{"compound": "trigonal Al2NP", "space_group": "No. 156", "system": "(11-20) slab, t_film = 3.5 Å", "method": "revPBE", "remark": "doubtful: it includes the strain energy of another functional's geometry", "surface energy [J/m2]": 0.25}
{"compound": "tetragonal ordered In0.5Ga0.25Al0.25N", "space_group": "No. 82", "system": "neutral gallium vacancy defect (Vac_Ga), 32-atom supercell", "method": "DFT (PBEsol)", "net spin moment of the cell [μB]": 2.999, "largest spin moment on one atom [μB]": 0.438}
{"compound": "tetragonal TaTiO4", "space_group": "No. 119", "method": "DFT (PBEsol)", "remark": "doubtful: it includes the strain energy of another functional's geometry", "formation energy [eV/atom]": -2.93}
{"compound": "B2 AlNi", "space_group": "No. 221", "system": "(110) slab, t_film = 10.2 Å", "method": "DFT (PBEsol)", "remark": "doubtful: it includes the strain energy of another functional's geometry", "surface energy [J/m2]": 1.86}
{"compound": "triclinic MoTaW12", "space_group": "No. 2", "method": "GFN1-xTB (tight binding)", "transverse speed of sound in a polycrystal [km/s]": 2.876, "elastic Debye temperature [K]": 372.7}
{"compound": "tetragonal Si3CGe2", "space_group": "No. 119", "system": "(100) slab, t_film = 7.2 Å", "method": "DFT (PBEsol)", "work function [eV]": 4.73}
{"compound": "tetragonal ordered Zr0.75Ti0.25O2", "space_group": "No. 121", "system": "neutral oxygen vacancy defect (Vac_O) (4-fold site), 24-atom supercell", "method": "DFT (PBEsol)", "largest shift of a host atom [Å]": 0.234}
{"compound": "rhombohedral ordered Cd0.5Zn0.5S", "space_group": "No. 160", "system": "(11-20) slab, t_film = 7.9 Å", "method": "HSE06 hybrid DFT", "electron affinity [eV]": 3.55}
{"compound": "ordered HfTe1.5S1.5", "system": "2D form, at an in-plane biaxial strain of +1%", "method": "r2SCAN meta-GGA", "calculated gap between filled and empty levels [eV]": 0.000}
{"compound": "monoclinic ordered BiBr1.5I1.5", "space_group": "No. 8", "method": "DFT (PBE)", "remark": "doubtful: it includes the strain energy of another functional's geometry", "formation energy [eV/atom]": -0.77}
{"compound": "3C-SiC", "space_group": "No. 216", "system": "(110) slab, film thickness: 6.2 Å, termination: H", "method": "DFT (PBEsol)", "electron affinity [eV]": 2.82}
{"compound": "O3-type CoNaO2", "system": "(11-20) slab, t_film = 5.8 Å", "method": "DFT (PBEsol)", "mean distance to the nearest neighbour [Å]": 1.957, "distance between the film's outermost nuclei [Å]": 4.980, "shortest distance between two atoms [Å]": 1.814}
{"compound": "rock salt MgSe", "space_group": "No. 225", "system": "(001) slab, t_film = 16.3 Å", "method": "DFT (PBEsol)", "ionization potential [eV]": 5.29}
{"compound": "Al2B2PN3", "space_group": "P-6m2", "method": "rVV10", "formation energy [eV/atom]": 0.86}
{"compound": "monoclinic Au2Cu", "space_group": "No. 15", "method": "EAM (force field)", "volume [Å³/atom]": 14.8}
{"compound": "tetragonal ordered Sc0.25Ga0.5Al0.25N", "space_group": "No. 111", "system": "neutral aluminum antisite on the scandium site (Al_Sc), 32-atom supercell", "method": "HSE06 hybrid DFT", "calculated widest gap near the Fermi level [eV]": 3.909, "calculated gap between filled and empty levels [eV]": 3.909}
{"compound": "monoclinic GaAl2In3N6", "space_group": "No. 8", "system": "(010) slab, t_film = 10.0 Å", "method": "PBE+D3", "remark": "doubtful: it includes the strain energy of another functional's geometry", "surface energy [J/m2]": 1.66}
{"compound": "GeSi3C3Sn", "space_group": "P3m1", "system": "Pb substituting for Ge, 1 in 4", "method": "DFT (PBE)", "density of states within about 0.4 eV of the Fermi level [states/eV per atom]": 0.183}
{"compound": "rhombohedral ordered Cd0.5Hg0.5Se0.5Te0.5", "space_group": "No. 160", "system": "(11-20) slab, t_film = 8.9 Å", "method": "DFT (PBEsol)", "mean distance to the nearest neighbour [Å]": 2.645, "distance between the film's outermost nuclei [Å]": 7.467, "shortest distance between two atoms [Å]": 2.592}
{"compound": "hexagonal Sn3CuZr5", "space_group": "No. 193", "system": "neutral copper interstitial (Cu_i), 36-atom supercell", "method": "DFT (PBE)", "density of states within about 0.4 eV of the Fermi level [states/eV per atom]": 0.714}
{"compound": "cubic NaKGeF6", "space_group": "No. 216", "system": "(110) slab, t_film = 8.8 Å", "method": "revPBE+D3(BJ)", "remark": "doubtful: it includes the strain energy of another functional's geometry", "surface energy [J/m2]": 0.45}
{"compound": "In2SeS", "space_group": "R3m", "method": "PBE+D3(BJ)", "lattice constant a [Å]": 3.949, "lattice constant c [Å]": 24.43, "density [g/cm³]": 5.143, "mean distance to the nearest neighbour [Å]": 2.592, "mean spacing of the layers [Å]": 8.145}
{"compound": "tetragonal Ag4CsSe3", "space_group": "No. 123", "system": "chlorine substituting for selenium (Cl_Se) (4-fold site), 1-in-12 replacement", "method": "DFT-LDA", "lattice constant a [Å]": 4.279, "lattice constant c [Å]": 10.23, "mean distance from the doped site to its 4 nearest neighbours [Å]": 2.857, "change in volume per atom [%]": 0.838}
{"compound": "MnPTe3", "system": "Ge substituting for P in a sheet, 1 in 6", "method": "DFT (PBE)", "lattice constant a [Å]": 6.833, "height between the outermost atoms [Å]": 3.641, "mean distance from the doped site to its 4 nearest neighbours [Å]": 2.538, "change in area per atom [%]": 0.470}
{"compound": "trigonal ordered In0.5Ga0.5Se", "space_group": "No. 156", "system": "2D form, 3-layer-thick film", "method": "PBE0@PBE", "remark": "doubtful", "electron affinity [eV]": 3.86}
{"compound": "monoclinic ordered Zr0.5Ti0.5O2", "space_group": "No. 4", "system": "bismuth substituting for titanium (Bi_Ti), 1-in-4 replacement", "method": "WC", "remark": "doubtful", "net spin moment of the cell [μB]": 0.218, "largest spin moment on one atom [μB]": 0.034}
{"compound": "hexagonal Ge3C", "space_group": "No. 186", "system": "neutral carbon interstitial (C_i), 32-atom supercell", "method": "AM05", "density of states within about 0.4 eV of the Fermi level [states/eV per atom]": 0.222}
{"compound": "tetragonal ordered TiW0.5Mo0.5Al6", "space_group": "No. 139", "system": "neutral molybdenum antisite on the titanium site (Mo_Ti), 32-atom supercell, referenced to the pure elements", "method": "revTPSS", "remark": "doubtful: it includes the strain energy of another functional's geometry", "formation energy [eV]": 0.46}
{"compound": "rhombohedral Ni2O3", "space_group": "No. 167", "method": "DFT-LDA", "remark": "doubtful: it includes the strain energy of another functional's geometry", "formation energy [eV/atom]": -1.02, "observed": "Ni2O3 (phase not stated): formation enthalpy = -489.5 kJ/mol"}
{"compound": "orthorhombic TeO2", "space_group": "No. 19", "system": "(010) slab, t_film = 9.9 Å", "method": "DFT (PBEsol)", "electron affinity [eV]": 2.75}
{"compound": "tetragonal MoTaN", "space_group": "No. 129", "system": "(100) slab, t_film = 6.1 Å", "method": "DFT (PBEsol)", "mean distance to the nearest neighbour [Å]": 2.084, "distance between the film's outermost nuclei [Å]": 4.619, "shortest distance between two atoms [Å]": 2.003}
{"compound": "monoclinic ordered MgGe0.5Si0.5N2", "space_group": "No. 7", "method": "PET-MAD-S 1.6 (machine-learned potential)", "bulk modulus [GPa]": 165}